| Formula | Case | Functional | Remark | Result |
|---|---|---|---|---|
| Si–O bond cleavage in Si(OH)$_3$-OSn(OH)$_3$ (tin silicate cluster model) by OH⁻ in aqueous solution | 3 additional explicit water molecules, 1 M etchant, associative mechanism | PBE0-D3(BJ)/SMD//B3LYP-D4 | this method missed its lab check; includes the metal's uptake of water; the metal may hold too few waters; forms with a further bridge, which can be much lower, were left out | complexation free energy at 25 °C (reactant complex minus separated reactants) -90.2 kJ mol⁻¹; Gibbs energy of activation for TS1 measured from the separated reactants (Si-O formation and H transfer, 25 °C) -15.8 kJ mol⁻¹; G$_{rel}$ of the intermediate (adduct, 25 °C, separated reactants as reference) -37.9 kJ mol⁻¹; ΔG of TS2 vs. separated reactants (Si–O cleavage, 25 °C) -28.0 kJ mol⁻¹; G$_{rel}$ of the product complex (25 °C, reference: infinitely separated reactants) -78.0 kJ mol⁻¹ |
| Si(OH)$_3$-CF$_3$ cluster (modelling a low-k film, as deposited or after a plasma) undergoing Si-C bond cleavage by F⁻ in water | 3 additional explicit water molecules, 1 M etchant, associative mechanism | ωB97M-V/SMD//B3LYP-D4 | this method missed its lab check | complexation free energy at 25 °C (reactant complex minus separated reactants) 4.5 kJ mol⁻¹; Gibbs free energy change at 25 °C from the separated reactants to transition state 1 (Si-F bond-forming step) 12.6 kJ mol⁻¹; G$_{rel}$ of the intermediate (adduct, 25 °C, separated reactants as reference) -24.2 kJ mol⁻¹; Gibbs free energy change ΔG on going from the separated reactants to the second TS (Si–C scission and hydrogen transfer) at 25 °C 43.4 kJ mol⁻¹; G$_{rel}$ of the product complex (25 °C, reference: infinitely separated reactants) -87.0 kJ mol⁻¹ |
| the aqueous cleavage of the Si-O bond of SiF3-OGa(OH)2(H2O) (a cluster model of a silicate of Ga) by HF with H3O⁺ | 3 further explicit waters, etchant at 1 mol/L, its parts already together, associative path | ωB97M-V/SMD//B3LYP-D4 | this method missed its lab check; includes the metal's uptake of water; the metal may hold too few waters; forms with a further bridge, which can be much lower, were left out | complexation free energy at 25 °C (reactant complex minus separated reactants) -53.3 kJ mol⁻¹; Gibbs free energy change at 25 °C from the separated reactants to transition state 1 (Si-F bond-forming step) -36.4 kJ mol⁻¹; ΔG of the first intermediate (adduct) vs. separated reactants at 25 °C -58.1 kJ mol⁻¹; G(TS2, 2 H transfers) − G(separated reactants) at 25 °C -30.7 kJ mol⁻¹; relative free energy at 25 °C of the adduct formed as the second intermediate, with the sum of the isolated reactants set to zero -47.8 kJ mol⁻¹; ΔG(TS3) vs. separated reactants (Si–O formation, H transfer, 25 °C) -33.2 kJ mol⁻¹ |
| F⁻ attack on a Hf(OH)$_3$-OHf(OH)$_3$ cluster representing HfO$_2$ with Hf–O bond rupture in aqueous medium | 6 extra explicit H2O, [etchant] = 1 M, incoming ligand coordinates to the metal first | PBE0-D3(BJ)/SMD//B3LYP-D4 | this method missed its lab check; includes the metal's uptake of water; the metal may hold too few waters; forms with a further bridge, which can be much lower, were left out | complexation free energy at 25 °C (reactant complex minus separated reactants) -91.9 kJ mol⁻¹; Gibbs free energy change at 25 °C from the separated reactants to transition state 1 (Hf-F bond-forming step) -60.3 kJ mol⁻¹; relative Gibbs energy ΔG of the intermediate (bond uncleaved, incoming non-water group bound to the metal, 25 °C, separated reactants as zero) -119.7 kJ mol⁻¹; ΔG of TS2 vs. separated reactants (Hf–O cleavage, 25 °C) -69.0 kJ mol⁻¹; G$_{rel}$ of the product complex (25 °C, reference: infinitely separated reactants) -108.8 kJ mol⁻¹ |
| Ge–Ge bond-breaking reaction between water and Ge(GeH$_3$)$_3$-GeH$_3$ (a cluster representing germanium) under aqueous conditions with NH$_3$ as the assisting species | microsolvated by 3 additional H2O, c(etchant) = 1 mol/L, direct path without an adduct | ωB97M-V/SMD//B3LYP-D4 | this method missed its lab check | complexation free energy at 25 °C (reactant complex minus separated reactants) 24.1 kJ mol⁻¹; TS1 free energy relative to the separate reactants at 25 °C (Ge-O forms, Ge-Ge breaks, 2 H transfers) 135.2 kJ mol⁻¹; intermediate free energy referenced to the free reactants (bond broken, entering group bonded to the centre, 25 °C) 128.6 kJ mol⁻¹; Gibbs energy ΔG of transition state 2 (transfer of hydrogen) relative to the infinitely separated reactants at 25 °C 152.9 kJ mol⁻¹; G$_{rel}$ of the product complex (25 °C, reference: infinitely separated reactants) 55.2 kJ mol⁻¹ |
| H$_2$SO$_4$-assisted hydrolysis of the Si–O bond in Si(OH)$_3$-OH in water | reactants plus 3 explicit H2O, preformed etchant complex conc. 1 M, associative mechanism | r²SCAN-D4/SMD//B3LYP-D4 | this method missed its lab check | complexation free energy at 25 °C (reactant complex minus separated reactants) 9.7 kJ mol⁻¹; ΔG of the first intermediate (adduct) vs. separated reactants at 25 °C 49.2 kJ mol⁻¹; relative free energy at 25 °C of the adduct formed as the second intermediate, with the sum of the isolated reactants set to zero 52.2 kJ mol⁻¹; relative Gibbs energy of TS3 (Si-O scission, 25 °C, separated reactants = 0) 59.1 kJ mol⁻¹; G$_{rel}$ of the product complex (25 °C, reference: infinitely separated reactants) 8.6 kJ mol⁻¹ |
| Ge-O hydrolysis step in acidic wet etching of GeO$_2$ (modeled by the Ge(OGeH$_3$)(OH)$_2$-OGeH$_3$ cluster) with aqueous H$_3$O⁺ | 3 additional explicit water molecules, 1 M etchant, associative mechanism | ωB97M-V/SMD//B3LYP-D4 | this method missed its lab check; probably too high, as the hydronium must stay beside the bond | complexation free energy at 25 °C (reactant complex minus separated reactants) 20.5 kJ mol⁻¹; Gibbs energy of activation for TS1 measured from the separated reactants (Ge-O formation and H transfer, 25 °C) 38.5 kJ mol⁻¹; ΔG of the first intermediate (adduct) vs. separated reactants at 25 °C 32.5 kJ mol⁻¹; relative free energy at 25 °C of the adduct formed as the second intermediate, with the sum of the isolated reactants set to zero 45.7 kJ mol⁻¹; relative Gibbs energy of TS3 (Ge-O scission, 25 °C, separated reactants = 0) 47.3 kJ mol⁻¹; G$_{rel}$ of the product complex (25 °C, reference: infinitely separated reactants) 30.0 kJ mol⁻¹ |
| wet-etch step in which aqueous HF$_2$⁻ and NH$_4$⁺ together break the Si-N bond of the SiCN model Si(CH$_2$SiH$_3$)(OH)$_2$-NHSiH$_3$ | reactants plus 3 explicit H2O, preformed etchant complex conc. 1 M, associative mechanism | ωB97M-V/SMD//B3LYP-D4 | this method missed its lab check | complexation free energy at 25 °C (reactant complex minus separated reactants) 14.6 kJ mol⁻¹; Gibbs free energy change at 25 °C from the separated reactants to transition state 1 (Si-F bond-forming step) 57.6 kJ mol⁻¹; G$_{rel}$ of the intermediate (adduct, 25 °C, separated reactants as reference) 7.1 kJ mol⁻¹; ΔG of TS2 vs. separated reactants (Si–N cleavage, 25 °C) 10.0 kJ mol⁻¹; G$_{rel}$ of the product complex (25 °C, reference: infinitely separated reactants) -22.1 kJ mol⁻¹ |
| aqueous Si-N acid hydrolysis of SiF$_3$-N(SiH$_3$)$_2$ (SiN cluster model) with H$_3$O⁺ | 1 additional explicit water molecule(s), etchant 1 mol/L, associative pathway | r²SCAN-D4/SMD//B3LYP-D4 | this method missed its lab check; with so few waters the separated reactants lie too high, so the etchant seems too reactive | complexation free energy at 25 °C (reactant complex minus separated reactants) 31.7 kJ mol⁻¹; Gibbs free energy change at 25 °C from the separated reactants to transition state 1 (Si-O bond-forming step) 93.0 kJ mol⁻¹; ΔG of the first intermediate (adduct) vs. separated reactants at 25 °C 82.2 kJ mol⁻¹; Gibbs energy ΔG of transition state 2 (transfer of hydrogen) relative to the infinitely separated reactants at 25 °C 86.0 kJ mol⁻¹; relative free energy at 25 °C of the adduct formed as the second intermediate, with the sum of the isolated reactants set to zero 39.2 kJ mol⁻¹; relative Gibbs energy of TS3 (Si-N scission and H transfer, 25 °C, separated reactants = 0) 56.4 kJ mol⁻¹ |
| HF2⁻-induced splitting of AlCl2(H2O)-NHAl(OH)2(H2O) (AlN model cluster) at its Al–N bond under aqueous conditions | 1 M etchant, 3 more waters treated explicitly, bond from the metal to the incoming group forms first | r²SCAN-D4/SMD//B3LYP-D4 | this method missed its lab check; includes the metal's uptake of water; the metal may hold too few waters; forms with a further bridge, which can be much lower, were left out | complexation free energy at 25 °C (reactant complex minus separated reactants) -25.9 kJ mol⁻¹; Gibbs free energy change at 25 °C from the separated reactants to transition state 1 (Al-F bond-forming step) -6.0 kJ mol⁻¹; G(first intermediate) − G(separated reactants) at 25 °C (intermediate with the bond intact and a new non-water group on the metal) -46.1 kJ mol⁻¹; TS2 free energy at 25 °C referenced to infinitely separated reactants (Al-F bond forming, 2 H transfers) -24.0 kJ mol⁻¹; free energy of intermediate 2, with the bond unbroken and a new non-aqua ligand on the metal centre, relative to the isolated reactants at 25 °C -75.6 kJ mol⁻¹; relative Gibbs energy of TS3 (Al-N scission, 25 °C, separated reactants = 0) -27.0 kJ mol⁻¹ |
| aqueous oxidation of the Si-Sb bond of SiH2(OH)-SbH2 (a cluster model of antimony-doped silicon) by H2O2 with F⁻ | 3 additional explicit water molecules, 1 M preassociated etchant, stepwise oxidation | ωB97M-V/C-PCM//B3LYP-D4 | this method missed its lab check; a structure keeps a stray imaginary mode | complexation free energy at 25 °C (reactant complex minus separated reactants) 17.1 kJ mol⁻¹ |
| reaction of F⁻ with the Si(SiH$_3$)$_3$–Br cluster model of halogen-etched Si that breaks the Si–Br bond in water | 1 additional explicit water molecule(s), etchant 1 mol/L, associative pathway | ωB97M-V/C-PCM//B3LYP-D4 | this method missed its lab check; with so few waters the separated reactants lie too high, so the etchant seems too reactive | complexation free energy at 25 °C (reactant complex minus separated reactants) 21.5 kJ mol⁻¹; G$_{rel}$ of the intermediate (adduct, 25 °C, separated reactants as reference) -90.0 kJ mol⁻¹; G$_{rel}$ of the product complex (25 °C, reference: infinitely separated reactants) -94.5 kJ mol⁻¹ |
| Si-O bond-breaking step in wet etching of SiO$_2$ (modeled by the Si(OH)$_2$F-OSiH$_3$ cluster) by liquid water | 1 extra explicit H2O, pure water, associative mechanism | ωB97M-V/C-PCM//B3LYP-D4 | this method missed its lab check | complexation free energy at 25 °C (reactant complex minus separated reactants) 7.3 kJ mol⁻¹; Gibbs free energy change at 25 °C from the separated reactants to transition state 1 (Si-O bond-forming step) 37.8 kJ mol⁻¹; ΔG of the first intermediate (adduct) vs. separated reactants at 25 °C 39.4 kJ mol⁻¹; G(TS2, 2 H transfers) − G(separated reactants) at 25 °C 86.7 kJ mol⁻¹; G$_{rel}$ of the product complex (25 °C, reference: infinitely separated reactants) 27.5 kJ mol⁻¹ |
| the aqueous cleavage of the Si-O bond of Si(C(CH3)3)(OH)2-OSiH3 (a cluster model of a low-k film or a silane's monolayer) by water | 3 further explicit waters, in pure water, associative path | LC-ωPBE-D3(BJ)/SMD//B3LYP-D4 | this method missed its lab check | complexation free energy at 25 °C (reactant complex minus separated reactants) 11.1 kJ mol⁻¹; G$_{rel}$ of the intermediate (adduct, 25 °C, separated reactants as reference) 121.0 kJ mol⁻¹; G$_{rel}$ of the product complex (25 °C, reference: infinitely separated reactants) 28.4 kJ mol⁻¹ |
| the aqueous cleavage of the Si-Ge bond of Si(OH)2F-GeH3 (a cluster model of SiGe) by HF | 3 further explicit waters, etchant at 1 mol/L, associative path | LC-ωPBE-D3(BJ)/SMD//B3LYP-D4 | this method missed its lab check | complexation free energy at 25 °C (reactant complex minus separated reactants) 18.2 kJ mol⁻¹; free energy of TS1 with respect to the isolated reactants at 25 °C (Si–F formation with 2 H transfers) 37.5 kJ mol⁻¹; ΔG of the first intermediate (adduct) vs. separated reactants at 25 °C 29.0 kJ mol⁻¹; ΔG of TS2 vs. separated reactants (Si–Ge cleavage, 25 °C) 80.4 kJ mol⁻¹; ΔG of the second intermediate vs. separated reactants (bond broken, new group bound to the center, 25 °C) 65.8 kJ mol⁻¹; G$_{rel}$ of the product complex (25 °C, reference: infinitely separated reactants) -88.2 kJ mol⁻¹ |
| the aqueous cleavage of the Si-O bond of Si(CH3)(OH)2-OSiH3 (a cluster model of a low-k organosilicate) by HF | 6 further explicit waters, etchant at 1 mol/L, associative path | PBE0-D3(BJ)/SMD//B3LYP-D4 | this method missed its lab check | complexation free energy at 25 °C (reactant complex minus separated reactants) 13.9 kJ mol⁻¹; Gibbs free energy change at 25 °C from the separated reactants to transition state 1 (Si-F bond-forming step) 62.3 kJ mol⁻¹; G$_{rel}$ of the intermediate (adduct, 25 °C, separated reactants as reference) 51.3 kJ mol⁻¹; Gibbs free energy ΔG at 25 °C of the second transition state, in which the Si–O bond breaks and H is transferred, referenced to infinitely separated reactants 58.3 kJ mol⁻¹; G$_{rel}$ of the product complex (25 °C, reference: infinitely separated reactants) 10.4 kJ mol⁻¹ |
| OH⁻ attack, with N(CH$_3$)$_4$⁺, on the Si-Si bond of SiH$_2$-Si in water, at an edge site of a ten-atom Si cluster capped with H that models a Si(100) surface | reactants plus 3 explicit H2O, preformed etchant complex conc. 1 M, associative mechanism | ωB97M-V/C-PCM//B3LYP-D4 | this method missed its lab check | complexation free energy at 25 °C (reactant complex minus separated reactants) 35.0 kJ mol⁻¹; Gibbs free energy change at 25 °C from the separated reactants to transition state 1 (Si-O bond-forming step) 34.5 kJ mol⁻¹; ΔG of the first intermediate (adduct) vs. separated reactants at 25 °C 4.2 kJ mol⁻¹; ΔG of the second intermediate vs. separated reactants (bond broken, new group bound to the center, 25 °C) -2.5 kJ mol⁻¹; free energy of the H-transfer transition state TS3 relative to the isolated reactants at 25 °C 20.6 kJ mol⁻¹; G$_{rel}$ of the product complex (25 °C, reference: infinitely separated reactants) -59.7 kJ mol⁻¹ |
| the aqueous oxidation of the Si-Ge bond of SiH(GeH3)(OH)-GeH3 (a cluster model of SiGe) by ClO⁻ | 3 further explicit waters, etchant at 1 mol/L, one-step oxidation | ωB97M-V/C-PCM//B3LYP-D4 | this method missed its lab check | complexation free energy at 25 °C (reactant complex minus separated reactants) 21.5 kJ mol⁻¹; Gibbs energy of the transition state relative to the separated reactants (Si-O forms, Ge-O forms, Si-Ge breaks and O-Cl breaks, 25 °C) 36.6 kJ/mol; G$_{rel}$ of the product complex (25 °C, reference: infinitely separated reactants) -424.7 kJ mol⁻¹ |
| oxidation of the In–P bond in the InP cluster model In(OH)$_2$(H$_2$O)-PH$_2$ by H$_2$O$_2$ in aqueous solution | etchant conc. 1 M, multistep oxidation, 0 extra explicit H2O | ωB97M-V/C-PCM//B3LYP-D4 | this method missed its lab check; includes the metal's uptake of water; the metal may hold too few waters | complexation free energy at 25 °C (reactant complex minus separated reactants) 0.8 kJ mol⁻¹; first-TS Gibbs energy measured from the separated reactants, 2 H transfers, 25 °C 116.9 kJ mol⁻¹; relative Gibbs free energy of INT1 vs. separated reactants (bond intact, no new non-water group on the metal, 25 °C) 49.2 kJ mol⁻¹; ΔG‡ of TS2 (In–O bond making with H transfer, 25 °C) measured from the separated reactants 79.4 kJ mol⁻¹; free energy of intermediate 2, with the bond unbroken and a new non-aqua ligand on the metal centre, relative to the isolated reactants at 25 °C 37.1 kJ mol⁻¹; G$_{rel}$ of the product complex (25 °C, reference: infinitely separated reactants) -320.0 kJ mol⁻¹ |
| the aqueous cleavage of the Si-O bond of SiF3-OTi(OH)3 (a cluster model of a silicate of Ti) by HF | 3 further explicit waters, etchant at 1 mol/L, associative path | ωB97M-V/C-PCM//B3LYP-D4 | this method missed its lab check; includes the metal's uptake of water; the metal may hold too few waters; forms with a further bridge, which can be much lower, were left out | complexation free energy at 25 °C (reactant complex minus separated reactants) 12.1 kJ mol⁻¹; Gibbs free energy change at 25 °C from the separated reactants to transition state 1 (Si-F bond-forming step) 13.5 kJ mol⁻¹; ΔG of the first intermediate (adduct) vs. separated reactants at 25 °C -21.0 kJ mol⁻¹; G(TS2, 2 H transfers) − G(separated reactants) at 25 °C 34.9 kJ mol⁻¹; relative free energy at 25 °C of the adduct formed as the second intermediate, with the sum of the isolated reactants set to zero 7.8 kJ mol⁻¹; ΔG(TS3, Si–O formation) vs. separated reactants at 25 °C 2.1 kJ mol⁻¹ |
| aqueous cleavage of the Ti-N bond of Ti(OOH)(OH)2-NHTi(OH)3 (a cluster model of titanium nitride in peroxide) by OH⁻ | hydrolysis reaction, 3 additional explicit waters, etchant concentration 1 mol/L | ωB97M-V/C-PCM//B3LYP-D4 | this method missed its lab check; includes the metal's uptake of water; the metal may hold too few waters; forms with a further bridge, which can be much lower, were left out | complexation free energy at 25 °C (reactant complex minus separated reactants) -54.3 kJ mol⁻¹ |
| HF-mediated Si–N bond cleavage in the Si(NH$_2$)$_3$-NH$_2$ cluster model of SiN_x in water | 2 additional explicit water molecules, 1 M etchant, associative mechanism | DLPNO-CCSD(T)/CBS//B3LYP-D4 plus ωB97M-V/SMD solvation | this method missed its lab check | complexation free energy at 25 °C (reactant complex minus separated reactants) 4.5 kJ mol⁻¹; Gibbs free energy change at 25 °C from the separated reactants to transition state 1 (Si-F bond-forming step) 10.3 kJ mol⁻¹; ΔG of the first intermediate (adduct) vs. separated reactants at 25 °C -45.2 kJ mol⁻¹; relative free energy at 25 °C of the adduct formed as the second intermediate, with the sum of the isolated reactants set to zero -45.0 kJ mol⁻¹; ΔG of TS2 vs. separated reactants (Si–N cleavage, 25 °C) -28.5 kJ mol⁻¹; G$_{rel}$ of the product complex (25 °C, reference: infinitely separated reactants) -94.2 kJ mol⁻¹ |
| the aqueous cleavage of the Sc-N bond of ScCl2(H2O)-NHSc(OH)2(H2O) (a cluster model of ScN) by HF with H3O⁺ | 3 further explicit waters, etchant at 1 mol/L, its parts already together, a path on which the metal first binds the new group | PBE0-D3(BJ)/SMD//B3LYP-D4 | this method missed its lab check; includes the metal's uptake of water; the metal may hold too few waters; forms with a further bridge, which can be much lower, were left out | complexation free energy at 25 °C (reactant complex minus separated reactants) -144.3 kJ mol⁻¹; Gibbs free energy change at 25 °C from the separated reactants to transition state 1 (Sc-F bond-forming step) -107.5 kJ mol⁻¹; relative Gibbs energy ΔG of the intermediate (bond uncleaved, incoming non-water group bound to the metal, 25 °C, separated reactants as zero) -171.7 kJ mol⁻¹; G$_{rel}$ of the product complex (25 °C, reference: infinitely separated reactants) -239.4 kJ mol⁻¹ |
| OH⁻-mediated aqueous cleavage, with N(CH$_3$)$_4$⁺, of the Si-Si bond of SiF-Si at a cage corner, in a ten-atom silicon cluster model capped with H mimicking a (111) face | reactants plus 3 explicit H2O, preformed etchant complex conc. 1 M, associative mechanism | ωB97M-V/SMD//B3LYP-D4 | this method missed its lab check | complexation free energy at 25 °C (reactant complex minus separated reactants) 24.8 kJ mol⁻¹; Gibbs free energy change at 25 °C from the separated reactants to transition state 1 (Si-O bond-forming step) 42.2 kJ mol⁻¹; G$_{rel}$ of the intermediate (adduct, 25 °C, separated reactants as reference) -25.8 kJ mol⁻¹; relative Gibbs free energy of transition state 2 at 25 °C (Si–Si bond cleavage and H transfer, separated reactants taken as zero) 4.9 kJ mol⁻¹; G$_{rel}$ of the product complex (25 °C, reference: infinitely separated reactants) -97.9 kJ mol⁻¹ |